Calculated properties

HSE06 hybrid DFT run on tetragonal Hf3Ge2 (space group #127), Pt_Ge, 1/12 substitution finished: mean density of states in a window of roughly ±0.4 eV centred on EF = 0.518 states/eV per atom